At the r2SCAN with a full core hole level, an O atom (neighbours Ga at 1.83 Å (which has 4 O), In at 2.09 Å (5 O), In at 2.19 Å (5 O)) in underdense amorphous InGaZnO4 of density 5.24 g/cm³ (non-defective cell, melt-quench realization 4, spectrum broadened by 1 eV, photon energies calibrated using the experimental ZnO peak) (remark: not checked against measurements; a learned potential made the glass) shows a peak cross-section of the O K-edge absorption (1st of 3 peaks) of 1.15 Mb, a peak cross-section of the O K-edge absorption (2nd of 3 peaks) of 0.78 Mb and a peak cross-section of the O K-edge absorption (3rd of 3 peaks) of 0.51 Mb.